Calculated properties

Ca₃InN₃ [Cmcm]
functional: DFT-r2SCAN
mean Bader charge (Ca): 1.44 e
mean Bader charge (In): 0.92 e
mean Bader charge (N): -1.75 e

TiNbSnC [P6₃mc]
functional: DFT-r2SCAN
mean Bader charge (Ti): 1.50 e
mean Bader charge (Nb): 1.24 e
mean Bader charge (Sn): -0.76 e
mean Bader charge (C): -1.97 e

BaRuAsF [P4/nmm]
functional: DFT-r2SCAN
mean Bader charge (Ba): 1.55 e
mean Bader charge (Ru): -0.18 e
mean Bader charge (As): -0.51 e
mean Bader charge (F): -0.86 e

C7H4N2O2Se [P21]
functional: r²SCAN+rVV10
mean Bader charge (C): 0.12 e
mean Bader charge (H): 0.12 e
mean Bader charge (O): -0.51 e
mean Bader charge (N): -0.45 e
mean Bader charge (Se): 0.59 e

Tm₄Ir₇Ge₆ [Im-3m]
functional: DFT-r2SCAN
mean Bader charge (Tm): 1.75 e
mean Bader charge (Ir): -0.99 e
mean Bader charge (Ge): -0.01 e

KAgTcBr₆ [P-31c]
functional: r²SCAN+rVV10
mean Bader charge (K): 0.85 e
mean Bader charge (Ag): 0.55 e
mean Bader charge (Tc): 1.44 e
mean Bader charge (Br): -0.47 e

double perovskite La₂ZnMnO₆
functional: r²SCAN+U
mean Bader charge (La): 2.16 e
mean Bader charge (Zn): 1.39 e
mean Bader charge (Mn): 1.98 e
mean Bader charge (O): -1.28 e

Y5Co2Cu [I4/mcm]
functional: DFT-r2SCAN
mean Bader charge (Y): 1.27 e
mean Bader charge (Co): -1.98 e
mean Bader charge (Cu): -2.38 e

Na₃PaSn₂Se₆ [C2/m]
functional: r²SCAN+rVV10
mean Bader charge (Na): 0.86 e
mean Bader charge (Pa): 2.14 e
mean Bader charge (Sn): 0.98 e
mean Bader charge (Se): -1.11 e

BiAmV₂O₈ [I-4m2]
functional: DFT-r2SCAN
mean Bader charge (Bi): 2.16 e
mean Bader charge (Am): 2.24 e
mean Bader charge (V): 2.25 e
mean Bader charge (O): -1.11 e

Mg₅Zn₆Al [Immm]
functional: DFT-r2SCAN
mean Bader charge (Mg): 1.55 e
mean Bader charge (Zn): -1.39 e
mean Bader charge (Al): 0.63 e

CaSe [P6₃/mmc]
functional: r²SCAN+rVV10
mean Bader charge (Ca): 1.49 e
mean Bader charge (Se): -1.49 e